InSbSe (Pnma, No. 62), temperature: 600, bands: hse06, carriers: holes, doping: 19 | strained cells' stresses (r²SCAN+rVV10) | longitudinal modulus, as AMSET was given it 42 GPa
Pb3(AsO4)2 (P21/c) | strained cells' stresses (r²SCAN+rVV10) | longitudinal modulus, as AMSET was given it 92 GPa
Sr4Cu2O7 (C2/m, No. 12), temperature: 900, bands: hse06, carriers: electrons, doping: 19 | strained cells' stresses (r²SCAN+U) | longitudinal modulus, as AMSET was given it 124 GPa
Na2PtC2 (P-3m1, No. 164) | strained cells' stresses (r²SCAN+rVV10) | longitudinal modulus, as AMSET was given it 93 GPa
Al4C2SeS (I-4, No. 82) | strained cells' stresses (r²SCAN) | longitudinal modulus, as AMSET was given it 210 GPa
GaAlSb2 (R3m, No. 160) | strained cells' stresses (r²SCAN) | longitudinal modulus, as AMSET was given it 99 GPa
Na3TeF (Pm-3m) | strained cells' stresses (r²SCAN+rVV10) | longitudinal modulus, as AMSET was given it 68 GPa
ReTeSe (F-43m) | strained cells' stresses (r²SCAN+rVV10) | longitudinal modulus, as AMSET was given it 156 GPa
Cd3Te2Se (Cc, No. 9), temperature: 600, bands: hse06, carriers: holes, doping: 19 | strained cells' stresses (r²SCAN+rVV10) | longitudinal modulus, as AMSET was given it 65 GPa
Cu2In2Te3S (C2, No. 5) | strained cells' stresses (r²SCAN+rVV10) | longitudinal modulus, as AMSET was given it 87 GPa
Cu3VSe4 (P-43m) | strained cells' stresses (r²SCAN+rVV10) | longitudinal modulus, as AMSET was given it 75 GPa
LiZn2F5 (C2/c, No. 15), temperature: 900, bands: hse06, carriers: electrons, doping: 19 | strained cells' stresses (r²SCAN) | longitudinal modulus, as AMSET was given it 111 GPa
MgAs2 (I4122, No. 98) | strained cells' stresses (r²SCAN) | longitudinal modulus, as AMSET was given it 70 GPa
ordered chalcopyrite ZnSnP2 | strained cells' stresses (r²SCAN+rVV10) | longitudinal modulus, as AMSET was given it 134 GPa
β-NaFeO2-type MgSiN2 | strained cells' stresses (r²SCAN+rVV10) | longitudinal modulus, as AMSET was given it 343 GPa
CoScTe (F-43m) | strained cells' stresses (r²SCAN) | longitudinal modulus, as AMSET was given it 220 GPa